First-principles data

| compound | symmetry | method | result |
|---|---|---|---|
| hafnium titanium carbide (HfTi2C) | R-3m, #166 | DFT-r2SCAN | magnitude of the Ti quadrupole coupling constant 1.41 MHz; highest-frequency Ti NQR line 0.303 MHz; V_zz(C) 0.19 ×10²¹ V/m²; EFG asymmetry (C) 0.00 |
| tantalum vanadium telluride (Ta2VTe6) | C2/m, #12 | r2SCAN+rVV10 | magnitude of the V quadrupole coupling constant 3.20 MHz; highest-frequency V NQR line 0.631 MHz |
| La-Co-In compound La3CoIn | P6_3/mmc, #194 | DFT-r2SCAN | magnitude of the Co quadrupole coupling constant 49.3 MHz; highest-frequency Co NQR line 10.6 MHz; V_zz(In) -1.19 ×10²¹ V/m²; EFG asymmetry (In) 0.00; magnitude of the In quadrupole coupling constant 22.3 MHz; highest-frequency In NQR line 3.72 MHz |
| nickel aluminum iridium oxide (NiAlIrO6) | P-31c, #163 | r2SCAN+U | magnitude of the Al quadrupole coupling constant 0.616 MHz; highest-frequency Al NQR line 0.185 MHz; V_zz(O) 5.62 ×10²¹ V/m²; EFG asymmetry (O) 0.33; magnitude of the O quadrupole coupling constant 3.48 MHz; highest-frequency O NQR line 1.02 MHz |
| Bi2La4N2Se | C2/m, #12 | r2SCAN+rVV10 | magnitude of the N quadrupole coupling constant 0.628 MHz; highest-frequency N NQR line 0.480 MHz; V_zz(Se) -2.59 ×10²¹ V/m²; EFG asymmetry (Se) 0.87 |
| molybdenum chromium boride (Mo2CrB2) | P4/mbm, #127 | DFT-r2SCAN | magnitude of the Cr quadrupole coupling constant 13.2 MHz; highest-frequency Cr NQR line 6.61 MHz; V_zz(B) 0.16 ×10²¹ V/m²; EFG asymmetry (B) 0.25; magnitude of the B quadrupole coupling constant 0.154 MHz; highest-frequency B NQR line 0.078 MHz |
| Ti3Ni2Al3 | P-62m | DFT-r2SCAN | magnitude of the Ni quadrupole coupling constant 9.27 MHz; highest-frequency Ni NQR line 4.63 MHz; V_zz(Al) -1.75 ×10²¹ V/m²; EFG asymmetry (Al) 0.86; magnitude of the Al quadrupole coupling constant 6.21 MHz; highest-frequency Al NQR line 1.68 MHz |
| scandium hafnium zirconium nitride (Sc3Hf4ZrN8) | R-3m, #166 | DFT-r2SCAN | magnitude of the Zr quadrupole coupling constant 0.183 MHz; highest-frequency Zr NQR line 0.055 MHz |
| MgSbF6 | R-3, #148 | DFT-r2SCAN | magnitude of the Sb quadrupole coupling constant 13.6 MHz; highest-frequency Sb NQR line 4.07 MHz; V_zz(F) 12.7 ×10²¹ V/m²; EFG asymmetry (F) 0.14 |
| LaNiSn | C2/m | DFT-r2SCAN | magnitude of the Ni quadrupole coupling constant 27.6 MHz; highest-frequency Ni NQR line 14.3 MHz; V_zz(Sn) 13.3 ×10²¹ V/m²; EFG asymmetry (Sn) 0.43 |
| V-Ir-Ga compound V2Ir3Ga | P4/mmm, #123 | DFT-r2SCAN | magnitude of the Ga quadrupole coupling constant 12.0 MHz; highest-frequency Ga NQR line 6.01 MHz |
| Ca2PtGe2 | P4/mbm | DFT-r2SCAN | magnitude of the Ge quadrupole coupling constant 58.8 MHz; highest-frequency Ge NQR line 9.60 MHz |